crystal	case	theory	remark	result
α-quartz silica	germanium-on-silicon substitution complexed with a lithium interstitial, charge 0, spin 1/2, about C1 symmetry, nucleus: Ge with 4 O at 1.78 to 2.01 Å, part of the defect and with the most spin	HSE06 hybrid DFT	this charge is never the stable one	nuclear quadrupole coupling constant CQ of ⁷³Ge -36.2 MHz; electric field gradient asymmetry parameter 0.74; ∫(ρ↑ − ρ↓) dV over the atom's Voronoi cell 0.468 electrons; atomic s spin population ρs (PAW sphere) 0.225 electrons; spin-up minus spin-down p occupation in the atom's PAW sphere 0.099 electrons; Nd↑ − Nd↓ in the atom's PAW sphere 0.012 electrons
argutite (germania)	arsenic-on-germanium substitution complexed with an arsenic-on-germanium substitution, charge +1, spin 1/2, about C2v symmetry, nucleus: Ge with 6 O at 1.85 to 1.92 Å, 2.87 Å from the atom with the most spin	DD-PBE0 on HSE06 geometries	this charge is never the stable one	nuclear quadrupole coupling constant CQ of ⁷³Ge 18.0 MHz; ∫(ρ↑ − ρ↓) dV over the atom's Voronoi cell 0.007 electrons